DFT results

[r2SCAN] RhLiF5 [C2/c, monoclinic]: distance to the next valence band of its spin = 0.00 eV
[r2SCAN+rVV10] C22H40N6NiO2 [P-1]: distance to the next valence band of its spin = 0.67 eV, distance to the valence top of the other spin = 0.77 eV
[r2SCAN+rVV10] Ce3LaRb4Se8 [R-3m, rhombohedral]: distance to the next valence band of its spin = 0.00 eV, distance to the valence top of the other spin = 0.02 eV
[r2SCAN] PuNa2KO5 [Immm, orthorhombic]: distance to the next valence band of its spin = 0.00 eV
[r2SCAN] Ru2ZnSr6O12 [C2/m, monoclinic]: distance to the next valence band of its spin = 0.00 eV
[r2SCAN+rVV10] C10H10N8Ni [P-1]: distance to the next valence band of its spin = 0.02 eV
[r2SCAN+U] ordered Ta0.5Nb0.5VO3 [R3, rhombohedral]: distance to the next valence band of its spin = 0.19 eV
[r2SCAN] IrZnCa2O6 [C2/m, monoclinic]: distance to the next valence band of its spin = 0.29 eV
[r2SCAN+U] Cr2Fe3P6TeO24 [R3, rhombohedral]: distance to the next valence band of its spin = 1.54 eV, distance to the valence top of the other spin = 1.56 eV
[r2SCAN+U] Li4CoSnO6 [C2]: distance to the next valence band of its spin = 0.04 eV
[r2SCAN+U] CeY3B4O12 [R32, rhombohedral]: distance to the next valence band of its spin = 1.70 eV, distance to the valence top of the other spin = 1.70 eV
[r2SCAN+rVV10] MnCs2Se2 [Ibam, orthorhombic]: distance to the next valence band of its spin = 0.03 eV
[r2SCAN+U] CrOF [P21/c]: distance to the next valence band of its spin = 0.40 eV
[r2SCAN] Cm2(CN2)3 [C2/m]: distance to the next valence band of its spin = 0.10 eV
[r2SCAN] CuMg2(AsO4)2 [P-1]: distance to the next valence band of its spin = 0.29 eV
[r2SCAN] RhNa2Rb3F9 [P-3m1, trigonal]: distance to the next valence band of its spin = 0.00 eV
[r2SCAN+U] V4O5F7 [P1]: distance to the next valence band of its spin = 0.01 eV
[r2SCAN] PaMnNaN3 [C2/m, monoclinic]: distance to the next valence band of its spin = 0.00 eV
[r2SCAN] IrSc2O6 [P42/mnm, tetragonal]: distance to the next valence band of its spin = 0.11 eV
[r2SCAN+U] CoLiNaO3 [C2/c, monoclinic]: distance to the next valence band of its spin = 0.27 eV
[r2SCAN] CuTiP2O8 [P21/m, monoclinic]: distance to the next valence band of its spin = 0.00 eV
[r2SCAN+rVV10] NpAuRbTe3 [Cmcm, orthorhombic]: distance to the next valence band of its spin = 0.00 eV
[r2SCAN+U] VBaSi2O7 [I4/m, tetragonal]: distance to the next valence band of its spin = 1.72 eV
[r2SCAN+rVV10] Y7PdBr12 [R-3]: distance to the next valence band of its spin = 0.08 eV